r2SCAN meta-GGA gives Hf$_{3}$Cu$_{4}$Si$_{4}$ (space group Immm, No. 71) a shear modulus of 93.1 GPa, a Young's modulus of 235 GPa, a Poisson ratio of 0.26, a density of 9.38 g/cm³, a hydrostatic bulk modulus of 164 GPa and a universal anisotropy index of 0.29.
r2SCAN meta-GGA predicts that La$_{2}$ZnO$_{2}$ (space group I4/mmm, No. 139) has a shear modulus of 21.9 GPa, a Young's modulus of 58.4 GPa, a Poisson ratio of 0.33, a density of 5.69 g/cm³, a hydrostatic bulk modulus of 55.8 GPa and a universal anisotropy index of 3.7.
r2SCAN meta-GGA gives BiSc6Se2S3 (space group C2/m) a colour CIELAB (L*) of 67, a colour CIELAB (a*) of 3, a colour CIELAB (b*) of 8 and a colour CIELAB (C*) of 9.
r2SCAN meta-GGA predicts that Cs$_{2}$U$_{3}$O$_{8}$(TeO$_{3}$)$_{2}$ (space group P$\bar{1}$, No. 2) has an electron density of states mass of 23 m_e, an effective density of conduction states at 300 K of 2.7e+21 per cm³, a distance to the next conduction band of 0.00 eV, a hole mass of 7.0 m_e, a hole density of states mass of 5.1 m_e and an effective density of valence states at 300 K of 2.9e+20 per cm³.
r2SCAN+U predicts that FeSO$_{3}$ (space group Pnma, No. 62) has a nearest neighbours (S–O) of 1.55 Å and a nearest neighbours (Fe–O) of 2.09 Å.
r2SCAN meta-GGA predicts that CeRh$_{2}$Sn$_{2}$ (space group P4/nmm, No. 129) has a states at the Fermi level of 0.65 per eV per atom.
r2SCAN meta-GGA gives Sr3AgBiO6 (space group R-3c) a nearest neighbours (Bi–O) of 2.11 Å, a nearest neighbours (Sr–O) of 2.51 Å and a nearest neighbours (Ag–O) of 2.53 Å.
r2SCAN meta-GGA gives Ba3NiZn3 (space group C2/m) an energy of formation of -0.1 eV/atom.
r2SCAN meta-GGA gives CaMg2Cu4 (space group I4/mcm) (remark: elastically unstable) an elastic constant (C11) of 106 GPa, an elastic constant (C12) of 37.7 GPa, an elastic constant (C13) of 55.9 GPa, an elastic constant (C33) of 100 GPa, an elastic constant (C44) of 22.2 GPa and an elastic constant (C66) of -2.2 GPa.
r2SCAN meta-GGA gives CuZnF$_{4}$ (space group C2/c, No. 15) a bulk modulus of 67 GPa.
r2SCAN meta-GGA predicts that LaAl3 (space group P63/mmc) has a width of hyperbolic range of 0.00 eV and a mean interband ε2 from 800 to 2500 nm of 64.
r2SCAN meta-GGA gives LaAu$_{4}$GaAl$_{8}$ (space group I4/mmm, No. 139) an electrons per atom (filled shells, Ga 4s) of 1.1, a band centre from the Fermi level (filled shells, Ga 4s) of -6.75 eV, an electrons per atom (filled shells, Ga 4p) of 2.4, a band centre from the Fermi level (filled shells, Ga 4p) of -2.76 eV, an electrons per atom (filled shells, Al 3p) of 2.2 and a band centre from the Fermi level (filled shells, Al 3p) of -3.76 eV.
r2SCAN meta-GGA gives Y2RhGe (space group P21/m) a width of hyperbolic range of 0.00 eV and a mean interband ε2 from 800 to 2500 nm of 34.
r2SCAN+U gives CuZnMo$_{2}$O$_{8}$ (space group P1, No. 1) a net moment of 0.1 μB/atom.
r2SCAN meta-GGA predicts that Na$_{2}$Ca$_{3}$PuO$_{6}$ (space group C2/m, No. 12) has a sizes of spin moments (with spin-orbit coupling, Pu) of 3.39 μB.
r2SCAN+rVV10 gives CsPbI2F (space group P4/mmm) an electron density of states mass of 0.93 m_e, an effective density of conduction states at 300 K of 2.2e+19 per cm³, a distance to the next conduction band of 0.00 eV, a hole mass of 0.21 m_e, a hole density of states mass of 0.22 m_e and an effective density of valence states at 300 K of 2.6e+18 per cm³.
r2SCAN meta-GGA gives Sc$_{5}$Al$_{2}$Sn (space group I4/mcm, No. 140) a mean Bader charge (Sc) of 1.25 e, a mean Bader charge (Al) of -1.97 e and a mean Bader charge (Sn) of -2.31 e.
r2SCAN+U gives CoSb(PO4)2 (space group P-1) an electrons per atom (filled shells, P 3p) of 1.1, a band centre from the valence band top (filled shells, P 3p) of -6.07 eV, an electrons per atom (filled shells, O 2p) of 5.0 and a band centre from the valence band top (filled shells, O 2p) of -3.93 eV.
r2SCAN meta-GGA gives G-phase Hf$_{6}$Ni$_{16}$Ge$_{7}$ a plasma frequency of 2.11 eV, a rms Fermi velocity of 2.08 ×10⁵ m/s and a resistivity times mean free path of 25.3 ×10⁻¹⁶ Ω m².
r2SCAN meta-GGA gives IrIn$_{6}$ (space group P4/mmm, No. 123) an absorption of a small sphere in water (400 to 700 nm) of 11 μm²/μm³ and an absorption of a small sphere in water (700 to 1350 nm) of 2.3 μm²/μm³.
r2SCAN+rVV10 gives Ag$_{2}$P$_{2}$O$_{5}$F$_{2}$ (space group C2/c, No. 15) an electrons per atom (filled shells, Ag 4d) of 9.9, a band centre from the valence band top (filled shells, Ag 4d) of -1.08 eV, an electrons per atom (filled shells, P 3p) of 1.0, a band centre from the valence band top (filled shells, P 3p) of -6.68 eV, an electrons per atom (filled shells, O 2p) of 4.9 and a band centre from the valence band top (filled shells, O 2p) of -4.31 eV.
r2SCAN meta-GGA predicts that Sc2P (space group P4/nmm) has a bulk modulus of 98 GPa.
r2SCAN+rVV10 shifted to the HSE06 gap predicts that SeOF$_{2}$ (space group P2$_{1}$, No. 4) has a refractive index at long wavelengths of 1.80, an electronic permittivity of 3.24, a refractive index at 589 nm of 1.83, a birefringence at long wavelengths of 0.025, a birefringence at 589 nm of 0.029 and a Abbe number of 36.
r2SCAN meta-GGA gives CaSc$_{2}$Au$_{2}$ (space group P4/mbm, No. 127) a field gradient Vzz (Ca) of 6.16 ×10²¹ V/m², a field gradient's asymmetry (Ca) of 0.00, a quadrupole coupling size (Ca) of 6.08 MHz, a highest NQR line (Ca) of 1.30 MHz, a field gradient Vzz (Sc) of 2.49 ×10²¹ V/m² and a field gradient's asymmetry (Sc) of 0.11.
r2SCAN meta-GGA gives Hf2TaMn3 (space group P63/mmc) a net moment of 0.0 μB/atom.
r2SCAN meta-GGA predicts that Th6C3N2H (space group C2/m) has a states at the Fermi level per eV per atom of its element (Th 6d) of 0.51, a states at the Fermi level per eV per atom of its element (Th 5f) of 0.22, a states at the Fermi level per eV per atom of its element (C 2p) of 0.088, a states at the Fermi level per eV per atom of its element (N 2p) of 0.081 and a states at the Fermi level per eV per atom of its element (H 1s) of 0.004.
r2SCAN meta-GGA gives SrTiGe$_{3}$ (space group P6$_{3}$/mmc, No. 194) an energy of formation of -0.5 eV/atom.
r2SCAN meta-GGA predicts that Mn$_{3}$Sn$_{2}$Ge (space group P6/mmm, No. 191) has an energy of formation of 0.0 eV/atom.
r2SCAN+rVV10 predicts that CuHg2GaTe4 (space group I-4) has an electrons per atom (filled shells, Ga 4p) of 1.9, an electrons per atom (filled shells, Te 5s) of 1.8, a band centre from the valence band top (filled shells, Te 5s) of -11.63 eV, an electrons per atom (filled shells, Te 5p) of 4.6 and a band centre from the valence band top (filled shells, Te 5p) of -2.98 eV.
HSE06 hybrid DFT predicts that stannite Cu$_{2}$MnSnSe$_{4}$ (space group I$\bar{4}$2m, No. 121) has a calculated least direct gap of 0.86 eV. In the lab, Cu2MnSnSe4 (kesterite, I-4) shows a band gap of 0.88 eV (direct).
r2SCAN+U gives TlNiF6 (space group P-1) an electron density of states mass of 5.7 m_e, an effective density of conduction states at 300 K of 3.4e+20 per cm³, a distance to the next conduction band of its spin of 2.62 eV, a distance to the conduction bottom of the other spin of 1.23 eV, a hole mass of 2.0 m_e and a hole density of states mass of 1.5 m_e.
r2SCAN + SOC gives CsNaV2O6 (space group C2/c) a r2SCAN gap with the coupling of 3.33 eV.